{"formula": "MnSn", "sg": "P6/mmm", "xc": "r2SCAN meta-GGA", "net spin moment [μ_B/atom]": 1.25}
{"formula": "Mo4Ta4W3", "sg": "C2/m", "case": "(110) slab, 13.3 Å thick layer", "xc": "HSE06 hybrid DFT", "E_vac − EF [eV]": 4.57}
{"formula": "Cl3FK2V", "sg": "Immm", "case": "(010) slab, 9.8 Å thick layer", "xc": "r²SCAN+rVV10", "remark": "not the ground state", "maximum local spin moment [μB]": 2.402}
{"formula": "AuZnGe", "sg": "F-43m", "case": "(110) surface, 6.4 Å film", "xc": "r²SCAN+SOC", "E_vac − EF [eV]": 4.59}
{"formula": "FeNi5", "sg": "Cmmm", "case": "(010) surface, 20.8 Å film", "xc": "HSE06 hybrid DFT", "remark": "doubtful: it includes the strain energy of another functional's geometry", "specific surface energy [J m⁻²]": 2.01}
{"formula": "Al3As4Ga2P", "sg": "Imm2", "case": "neutral Al antisite on the Ga site (Al_Ga) (next to 4 As), relative to the pure elements, supercell of 30 atoms", "xc": "r²SCAN+D3(BJ)", "ΔEf [eV]": -0.33}
{"formula": "RhAuCu2", "sg": "P4/mmm", "case": "(110) surface, 7.8 Å film", "xc": "rVV10", "remark": "doubtful: it includes the strain energy of another functional's geometry", "specific surface energy [J m⁻²]": 1.65}
{"formula": "α-MoTe2", "case": "substitutional Ag on the Mo site (Ag_Mo), 1 out of 8", "xc": "r²SCAN+rVV10", "remark": "doubtful: the moment doesn't fit the electron count, so bands are partly filled on this k-mesh", "total spin moment per cell [μB]": 1.222, "maximum local spin moment [μB]": 0.924}
{"formula": "C2MgSSc4", "sg": "P-6m2", "case": "neutral S antisite on the C site (S_C), periodic cell with 32 atoms", "xc": "r2SCAN meta-GGA", "density of electronic states g(E) within roughly 0.4 eV on either side of the Fermi level [states/eV per atom]": 0.489}
{"formula": "Ag4CdHgS4Se4Sn2", "sg": "P1", "xc": "optPBE-vdW", "calculated bandgap [eV]": 0.00}
{"formula": "AsTa", "sg": "P6_3/mmc", "case": "(10-10) slab, 14.4 Å thick layer", "xc": "r2SCAN meta-GGA", "E_vac − EF [eV]": 4.45}
{"formula": "As2HfTi2Zr", "sg": "I4mm", "case": "neutral As antisite on the Zr site (As_Zr), relative to the pure elements, supercell of 30 atoms", "xc": "SOGGA11", "remark": "doubtful: it includes the strain energy of another functional's geometry", "ΔEf [eV]": 3.53}
{"formula": "Al3Co2Ru", "sg": "P4/mmm", "case": "(110) slab, 4.1 Å thick layer", "xc": "GGA-PBEsol", "mean NN distance [Å]": 2.442, "slab thickness d between the centres of the outermost atoms [Å]": 2.345, "shortest interatomic distance [Å]": 2.423}
{"formula": "AuGaMg2Sr", "sg": "I4mm", "case": "(100) slab, 6.6 Å thick layer", "xc": "r2SCAN meta-GGA", "specific surface energy [J m⁻²]": 0.88}
{"formula": "Ba5Nb3O15Ta", "sg": "P3m1", "xc": "MACE-MPA-0 (machine-learned potential)", "G_VRH [GPa]": 52.09, "Young's modulus (Voigt–Reuss–Hill average) [GPa]": 134.8, "maximum phonon frequency at Γ (simulation cell) [cm^-1]": 809.4, "enthalpy of mixing ΔH_mix from the P-3m1 end members Ba5Ta4O15 and Ba5Nb4O15 [meV per atom]": -3.363, "polycrystalline Poisson's ratio ν (Hill average)": 0.294, "isotropic aggregate VP [km/s]": 5.287}
{"formula": "Mo2S7Se3W3", "sg": "Cm", "xc": "OFR2", "calculated maximum gap around the Fermi energy [eV]": 0.996, "calculated highest occupied to lowest unoccupied eigenvalue gap [eV]": 0.996}
{"formula": "Pd3RhSc4", "sg": "P4/mmm", "case": "(110) slab, 6.8 Å thick layer", "xc": "GGA-PBEsol", "E_vac − EF [eV]": 3.81}
{"formula": "RhCo2Ag", "sg": "P3m1", "case": "Zn substituting for Co (next to 9 Co and 3 Rh), 1 in 18", "xc": "r²SCAN+rVV10", "remark": "doubtful: the cells may differ in a second way, such as a distortion that only some of them made, so their differences needn't come from the stated change", "density of electronic states g(E) within roughly 0.4 eV on either side of the Fermi level [states/eV per atom]": 0.700}
{"formula": "HgZn3STe3", "sg": "Amm2", "xc": "HSE06 hybrid DFT", "a-axis length [Å]": 4.314, "b-axis lattice constant [Å]": 8.581, "lattice constant c [Å]": 12.15, "crystallographic density Dx [g cm⁻³]": 5.993, "mean NN distance [Å]": 2.533, "shortest interatomic distance [Å]": 2.374}
{"formula": "I5K2Mn", "sg": "I4mm", "xc": "GAM", "maximum local spin moment [μB]": 4.076}
{"formula": "MnSb4Se7", "sg": "C2/m", "xc": "HISS", "remark": "not the ground state", "calculated maximum gap around the Fermi energy [eV]": 0.966, "calculated highest occupied to lowest unoccupied eigenvalue gap [eV]": 0.966, "maximum local spin moment [μB]": 4.643}
{"formula": "Mg4In3", "sg": "P63/m", "case": "(0001) surface, 5.3 Å film", "xc": "GGA-PBEsol", "calculated bandgap [eV]": 0.00}
{"formula": "Mg2C3", "sg": "Pnnm", "case": "Fe substituting for Mg, 1 in 16", "xc": "HSE06 hybrid DFT", "calculated maximum gap around the Fermi energy [eV]": 2.046, "calculated highest occupied to lowest unoccupied eigenvalue gap [eV]": 2.046, "total spin moment per cell [μB]": 4, "maximum local spin moment [μB]": 3.431}
{"formula": "P2S6Ti", "sg": "R3", "case": "isolated sheet, 2 monolayers", "xc": "HSE06+D3", "cleavage energy [J m⁻²]": 0.20}